Computed values

At the PET-OMat-S (machine-learned potential) level, NbCd3 in Pm-3m shows an energy of formation of 0.13 eV per atom.

At the r2SCAN+D3(BJ) level, a sheet of WSTe (bilayer, 0° twist, S atop Te) shows a binding energy of the two layers of 0.308 J/m².